Computed values

We ran r2SCAN with HSE06 band edges on Sb on the Al site in alpha-Al₂O₃ (remark: a further charge may be stable) and found that its highest stable charge is 2 e.
When an N atom (bonded to 3 H, and to Ru of the surface) of intact adsorbed NH3 on bare (110) face of RuAl (adsorption density 1.00 nm⁻²) is calculated with RPBE ΔSCF on r2SCAN+rVV10 geometries (remark: its lab check passed, but had no case like this), the core-level N 1s binding energy (from the Fermi level, calibrated to one measured line) is 400.20 eV.
We ran r2SCAN+rVV10 on SiH2(NEt2)2 adsorbed on β-Si3N4(0001) with 6.0 OH and 6.0 NH per nm² (undissociated, 0.67 molecules/nm²) (remark: the surface is metastable, as it has a lower form) and found that its net Bader charge on the adsorbate is 0.10 e and its vacuum level shift on adsorption is -0.84 eV.
When SiI3CH3 adsorbed on Si-terminated C54-TiSi2(111) is calculated with rev-vdW-DF2, the zero-point energy change on adsorption is 0.01 eV, the net Bader charge on the adsorbate is -0.01 e, the work function change on adsorption (one adsorbate per 1.36 nm²) is -0.73 eV and the highest harmonic wavenumber of the adsorbate is 3039 cm-1.
When the etch step (*Si)2(*SiH)Si(NH2) + HF(g) → (*Si)2SiF(NH2) + *SiH2 (HF breaking the Si-Si dimer bond) on NH₂/H-terminated Si(100)-(2×1) (one of each per dimer, all NH₂ on one side of the row) (A_cell = 1.18 nm²) is calculated with transition-state theory on RPBE//r2SCAN+rVV10 (remark: r2SCAN+rVV10 missed its lab check on barriers; a higher saddle may lie on the way), the log10 of the rate of crossing the barrier in s⁻¹ (from the gas at 1 Torr, per free site, 250 °C) is -8.6, the log10 of the rate of crossing the barrier in s⁻¹ (from the gas at 1 Torr, per free site, 600 °C) is -3.7, the log10 of the rate constant of crossing the barrier in s⁻¹ (from the adsorbed state, 25 °C) is -14.9, the log10 of the rate constant of crossing the barrier in s⁻¹ (from the adsorbed state, 250 °C) is -2.6 and the log10 of the rate constant of crossing the barrier in s⁻¹ (from the adsorbed state, 600 °C) is 4.0.
We ran r2SCAN+rVV10 on a free-standing (010) film of 6 cation layers cut from polar orthorhombic (Pca21) HfO2 (polar axis c, 1×2 cell, bare) (remark: not checked against measurements) and found that its polar displacement in the film's middle as a share of the bulk's (along the bulk's direction) is 108 %, its polar displacement of the cations relative to the anions in the film's middle (in-plane magnitude) is 0.311 Å and its polar displacement of the cations relative to the anions in the film's middle (out-of-plane magnitude) is 0.000 Å.
When an O atom (bonded to H and C, and to Ru of the surface; donating an H bond to O) of intact adsorbed EtOH on Ru(0001)-(2×2) with 0.25 ML of O in hcp sites (adsorption density 0.99 nm⁻²) is calculated with r2SCAN ΔSCF on r2SCAN+rVV10 geometries (remark: not checked against measurements), the core-level O 1s binding-energy shift (relative to O bonded to H and C in gaseous EtOH, after adding the adsorbate-free surface's work function) is -0.48 eV, the initial-state part of the O 1s shift (relative to O bonded to H and C in gaseous EtOH, after adding the adsorbate-free surface's work function) is 2.51 eV and the final-state (screening) part of the O 1s shift (relative to O bonded to H and C in gaseous EtOH, after adding the adsorbate-free surface's work function) is -2.99 eV.
We ran HSE06 on Mn on the Ga site in InGaZnO₄ (P2/m, no. 10) (row-ordered Ga/Zn, charge state +2, S = 1, approximately Cs symmetry) and found that its net spin on all the Ga atoms is 0.01 electrons, its net spin on all the In atoms is 0.01 electrons, its net spin on all the Mn atoms is 2.05 electrons, its net spin on all the O atoms is -0.06 electrons and its net spin on all the Zn atoms is 0.00 electrons.
We ran HSE06 on r2SCAN geometries on a Ga atom (bonded to 4 O; 3.60 Å from the defect) at interstitial H (charge -1; as H on metal; nearest metals Ga at 1.6 Å, Ga at 2.8 Å, Ga at 2.9 Å, Ga at 3.0 Å and Ga at 3.2 Å) in am-Ga₂O₃ (remark: such values missed their lab check; a learned potential made the glass; usually not the lowest form at this charge) and found that its quadrupole coupling C_Q of ⁷¹Ga is 5.8 MHz.
When the reaction SiHCl3(g) → SiCl3* + H* (dissociative adsorption; SiCl3 goes to the C atom and H to the Si atom) at an atom of a step's edge and the lower terrace's nearest (bare C and bare Si) on 4H-SiC(0001) with single-bilayer steps and hydrogen passivation everywhere but the reaction site (in-plane supercell area 2.62 nm²) is calculated with HSE06-D3(BJ)//r2SCAN+rVV10 (remark: not checked against measurements), the adsorption energy before reaction (negative if bound) is -0.58 eV and the reaction energy (from the separated reactants to the product) is -3.05 eV.
When the etch step (*O)2SiF2 + HF(g) → (*O)SiF3 + *OH (HF breaking the Si-O back bond, with a neighbouring group of the surface as the proton's relay; once the site has reacted with 1 HF) on α-cristobalite SiO₂(101) with 4.9 Q3 silanols per nm² (1.63 nm² slab cell) is calculated with ωB97M-V//r2SCAN+rVV10 (remark: not checked against measurements), the adsorption energy before reaction (negative if bound) is -0.53 eV and the reaction energy (from the separated reactants to the product) is -0.41 eV.
We ran r2SCAN with HSE06 band edges on Mo on the Li site in LiNbO3-type LiTaO₃ (remark: an unsure finite-size correction; such peaks were too low in GaN) and found that its emission peak if radiative (hole capture at charge +3) is 1.71 eV.